Computed values

isolated slab with 3 metal-atom layers built from bulk P21/c HfO2 in the (111) orientation, 4 H2O adsorbed on each surface per 49 Å² cell / r2SCAN+rVV10 (remark: not checked against measurements) / change from the bulk in the spacing between cation layers 1 and 2 (counted from the surface, mean of both faces): 0.3 %
freestanding Hf0.5Zr0.5O2 membrane with (001) faces and 6 cation layers, derived from the polar oIII polymorph (Pca2_1), polar c axis, alternating Hf and Zr planes, 1 H2O adsorbed on each surface per 26 Å² cell, surfaces labeled by the as-cut polarization / r2SCAN+rVV10 (remark: not checked against measurements; the film left that phase as it relaxed, and what it became depends on the search) / change from the bulk in the spacing between cation layers 1 and 2 (counted from the polarization's positive face): 4.1 % / change from the bulk in the spacing between cation layers 2 and 3 (counted from the polarization's positive face): 4.7 % / change from the bulk in the spacing between cation layers 3 and 4 (counted from the polarization's positive face): 3.9 % / change from the bulk in the spacing between cation layers 4 and 5 (counted from the polarization's positive face): 4.7 % / change from the bulk in the spacing between cation layers 5 and 6 (counted from the polarization's positive face): 4.6 %
t-ZrO2 (100) slab in vacuum (P42/nmc, 3 cation layers), clean slab, indexed to a 3.6 × 3.6 × 5.2 Å bulk cell / r2SCAN+rVV10 (remark: this method missed its lab check; the film left that phase as it relaxed, and what it became depends on the search) / change from the bulk in the spacing between cation layers 1 and 2 (counted from the face with the higher vacuum level): -8.4 % / change from the bulk in the spacing between cation layers 2 and 3 (counted from the face with the higher vacuum level): -7.1 %